Computed values

At the DFT-LDA level, the (001) face of ordered Mg0.5Zn0.5O (space group I41/amd) (4.3 Å film) shows an ionization energy of 4.9 eV. At the DFT-LDA level, a free-standing 2D crystal of GeSb2Te4 (space group R3m) (1 layer) (remark: doubtful) shows an ionization energy of 4.8 eV. At the r2SCAN meta-GGA level, the (001) surface of SiGe (space group C2/c) (13.9 Å film, hydrogen-capped) shows an ionization energy of 4.9 eV. According to vdW-DF-cx, a sheet of Hf2Zr3S10 (space group C2/m) (1 layer) has an ionization energy of 6.4 eV.